* a-Hf0.53Al0.39Ta0.08O1.845: r2SCAN (remark: a learned potential made the glass) static dielectric constant 14.676
* amorphous Ta50Zr30Te20 oxide: r2SCAN (remark: a learned potential made the glass) static dielectric constant 19.702
* amorphous Sb6Se80Te14: r2SCAN (remark: a learned potential made the glass) static dielectric constant 13.343
* a-Ga15Ge41Se22Te22: r2SCAN (remark: a learned potential made the glass) static dielectric constant 22.373
* a-Hf0.48La0.23Al0.22Ta0.07O1.81: r2SCAN (remark: a learned potential made the glass) static dielectric constant 19.474
* a-Hf0.82W0.18O2.18: r2SCAN (remark: a learned potential made the glass) static dielectric constant 16.166
* a-Hf0.6Al0.4OxNy (N/(N+O) = 0.41): r2SCAN (remark: a learned potential made the glass) static dielectric constant 17.937
* amorphous Al51Ti29La20 oxide: r2SCAN (remark: a learned potential made the glass) static dielectric constant 16.270
* amorphous Si31Ge20Te49: r2SCAN (remark: a learned potential made the glass) static dielectric constant 16.140
* amorphous Si85Y15 oxynitride with 63% N: r2SCAN (remark: a learned potential made the glass) static dielectric constant 9.039
* a-Ti0.82La0.18O1.91: r2SCAN (remark: a learned potential made the glass) static dielectric constant 29.845
* a-Si0.64B0.22Zr0.14O1.89: r2SCAN (remark: a learned potential made the glass) static dielectric constant 5.165
* a-La0.53Ti0.47O1.735: r2SCAN (remark: a learned potential made the glass) static dielectric constant 23.560
* a-Ta0.64Al0.36O2.14: r2SCAN (remark: a learned potential made the glass) static dielectric constant 14.988
* a-Si0.5Li0.32Al0.18O1.43: r2SCAN (remark: a learned potential made the glass) static dielectric constant 6.075
* a-Si0.75Ca0.25OxNy (N/(N+O) = 0.32): r2SCAN (remark: a learned potential made the glass) static dielectric constant 8.050